DFT results

With r²SCAN + harmonic transition-state theory, we obtain for migration of the fluorine interstitial in Ta$_4$N$_3$ (tantalum nitride) (space group I4/mmm, No. 139) (F onto N site with N pushed out, along the fastest direction, D nearly isotropic) (remark: not checked against measurements) a log₁₀ D (D in m²/s) at 100 °C of -40.3, a log₁₀ D (D in m²/s) at 400 °C of -25.3, a log₁₀ D (D in m²/s) at 800 °C of -18.4, an effective activation energy of diffusivity, −k$_B$ d(ln D)/d(1/T), at 400 °C of 2.48 eV and a log₁₀ of the diffusivity prefactor in m²/s at 400 °C of -6.7. Calculations on migration of the carbon interstitial in TiAlN$_2$ (titanium aluminum nitride) (space group I4$_1$/amd, No. 141) (C on the N site with that N atom displaced, slowest direction, along [001]) with PBEsol + harmonic transition-state theory on rescaled r²SCAN geometries and vibrations (remark: not checked against measurements; most of the impurity would be trapped at vacancies, so a measured diffusivity would be lower) yield a log₁₀ D (D in m²/s) at 100 °C of -37.0, a log₁₀ D (D in m²/s) at 400 °C of -23.1, a log₁₀ D (D in m²/s) at 800 °C of -16.7, an effective activation energy of diffusivity, −k$_B$ d(ln D)/d(1/T), at 400 °C of 2.30 eV and a log₁₀ of the diffusivity prefactor in m²/s at 400 °C of -5.9. Calculations on migration of the sulfur interstitial in TiSi$_2$ (titanium silicide) (space group Cmcm, No. 63) (S kicks out Si and occupies its site en route, parallel to [001], the direction of fastest transport) with r²SCAN + harmonic transition-state theory (remark: not checked against measurements; an unconverged hop may be higher; most of the impurity would be trapped at vacancies, so a measured diffusivity would be lower) yield a log₁₀ D (D in m²/s) at 100 °C of -17.6, a log₁₀ D (D in m²/s) at 400 °C of -12.6, a log₁₀ D (D in m²/s) at 800 °C of -10.3, an effective activation energy of diffusivity, −k$_B$ d(ln D)/d(1/T), at 400 °C of 0.83 eV and a log₁₀ of the diffusivity prefactor in m²/s at 400 °C of -6.5. With r²SCAN + harmonic transition-state theory, we obtain for migration of the carbon interstitial in Hf (space group P6$_3$/mmc, No. 194) (direction of lowest diffusivity, approximately isotropic) (remark: this method missed its lab check on diffusivities) a log₁₀ D (D in m²/s) at 100 °C of -44.9, a log₁₀ D (D in m²/s) at 400 °C of -27.5, a log₁₀ D (D in m²/s) at 800 °C of -19.4, an effective activation energy of diffusivity, −k$_B$ d(ln D)/d(1/T), at 400 °C of 2.89 eV and a log₁₀ of the diffusivity prefactor in m²/s at 400 °C of -5.8. With r²SCAN + harmonic transition-state theory, we obtain for Cl migration by the interstitial mechanism in NbAl3 (space group I4/mmm) (in the fastest direction, within the (001) plane) (remark: not checked against measurements; most of the impurity would be trapped at vacancies, so a measured diffusivity would be lower) a log₁₀ D (D in m²/s) at 100 °C of -16.2, a log₁₀ D (D in m²/s) at 400 °C of -12.0, a log₁₀ D (D in m²/s) at 800 °C of -10.1, an effective activation energy of diffusivity, −k$_B$ d(ln D)/d(1/T), at 400 °C of 0.69 eV and a log₁₀ of the diffusivity prefactor in m²/s at 400 °C of -6.9. Calculations on migration of the fluorine interstitial in IrSi (iridium silicide) (space group Pnma, No. 62) (F on the Si site with that Si atom displaced, slowest direction, along [001]) with PBEsol + harmonic transition-state theory on rescaled r²SCAN geometries and vibrations (remark: not checked against measurements; the barrier along one axis is at rougher settings; one hop wasn't confirmed by a DFT saddle, so a barrier may be higher; most of the impurity would be trapped at vacancies, so a measured diffusivity would be lower) yield a log₁₀ D (D in m²/s) at 100 °C of -22.7, a log₁₀ D (D in m²/s) at 400 °C of -15.2, a log₁₀ D (D in m²/s) at 800 °C of -11.8, an effective activation energy of diffusivity, −k$_B$ d(ln D)/d(1/T), at 400 °C of 1.24 eV and a log₁₀ of the diffusivity prefactor in m²/s at 400 °C of -5.9. With PBEsol + harmonic transition-state theory on rescaled r²SCAN geometries and vibrations, we obtain for O migration by the interstitial mechanism in Nb2N (space group P-31m) (in the slowest direction, along [001]) (remark: not checked against measurements) a log₁₀ D (D in m²/s) at 100 °C of -44.1, a log₁₀ D (D in m²/s) at 400 °C of -27.1, a log₁₀ D (D in m²/s) at 800 °C of -19.2, an effective activation energy of diffusivity, −k$_B$ d(ln D)/d(1/T), at 400 °C of 2.82 eV and a log₁₀ of the diffusivity prefactor in m²/s at 400 °C of -5.9. With r²SCAN + harmonic transition-state theory, we obtain for migration of the fluorine interstitial in Ta$_5$N$_6$ (tantalum nitride) (space group P6$_3$/mcm, No. 193) (slowest diffusion direction, parallel to the (001) plane) (remark: not checked against measurements; the real crystal is probably full of vacancies, unlike this ideal one; one saddle of the network is mostly a move of host atoms, with an assumed prefactor; most of the impurity would be trapped at vacancies, so a measured diffusivity would be lower) a log₁₀ D (D in m²/s) at 100 °C of -53.1, a log₁₀ D (D in m²/s) at 400 °C of -32.5, a log₁₀ D (D in m²/s) at 800 °C of -22.9, an effective activation energy of diffusivity, −k$_B$ d(ln D)/d(1/T), at 400 °C of 3.42 eV and a log₁₀ of the diffusivity prefactor in m²/s at 400 °C of -6.8.